DFT results

Compound	Theory	Remark	Result
monolayer MoSSe (Se side down) on TiSe2	r2SCAN+rVV10 with HSE06 band edges	this method failed a lab check: a barrier's change between two contacts, against spectra	n-type Schottky barrier height 1.682 eV; p-type Schottky barrier height 0.266 eV
rhombohedral NiS(11-20) deposited on monoclinic Y₂Si₂O₇(110)	r2SCAN+rVV10 with HSE06 band edges	this method failed a lab check: a barrier's change between two metals on one substrate	n-type Schottky barrier height 3.03 eV; p-type Schottky barrier height 3.58 eV
TaB₂/InAlAs₂(001) contact	r2SCAN with HSE06 band edges	this method failed a lab check: a barrier's change between two contacts on one III–V crystal; this method failed a lab check: a barrier's change between two nitrides or other such compounds on Si or Ge	n-type Schottky barrier height 0.51 eV; p-type Schottky barrier height 0.85 eV
LaIr₅/Si(110) contact	r2SCAN with HSE06 band edges	this method failed its lab check	n-type Schottky barrier height 0.68 eV; p-type Schottky barrier height 0.43 eV
Cmcm Nb2B3(010) on Cc BiScO3(010)	r2SCAN+rVV10 with HSE06 band edges	this method failed a lab check: a barrier's change between two metals on one substrate	n-type Schottky barrier height 0.89 eV; p-type Schottky barrier height 2.69 eV
Y3Ge5 on AlGaN2(10-10)	r2SCAN with HSE06 band edges	this method failed its lab check	n-type Schottky barrier height 1.60 eV; p-type Schottky barrier height 2.58 eV
LaPO₄(001) (monazite type)–CuZn(110) interface	r2SCAN+rVV10 with HSE06 band edges	-	n-type Schottky barrier height 3.19 eV
Au(111)/single-layer arsenene contact	r2SCAN+rVV10 with HSE06 band edges	this method failed a lab check: a barrier's change between two contacts, against spectra	n-type Schottky barrier height 0.744 eV; p-type Schottky barrier height 1.36 eV
tetragonal In(110) deposited on monoclinic La₂SiO₅(10-1)	r2SCAN+rVV10 with HSE06 band edges	this method failed a lab check: a barrier's change between two metals on one substrate	n-type Schottky barrier height 2.51 eV; p-type Schottky barrier height 3.73 eV
orthorhombic MoGe₂(100) deposited on hexagonal WSe₂(0001)	r2SCAN+rVV10 with HSE06 band edges	this method failed a lab check: a barrier's change between two metals on one substrate	n-type Schottky barrier height 1.06 eV; p-type Schottky barrier height 0.36 eV
I4/m Zr5Te4(100) on Pm-3m Ca3PN(110)	r2SCAN+rVV10 with HSE06 band edges	this method failed a lab check: a barrier's change between two metals on one substrate	n-type Schottky barrier height 1.58 eV; p-type Schottky barrier height 0.04 eV
monolayer GaS on CoSi2(110)	r2SCAN+rVV10 with HSE06 band edges	this method failed a lab check: a barrier's change between two contacts, against spectra	n-type Schottky barrier height 0.69 eV; p-type Schottky barrier height 2.584 eV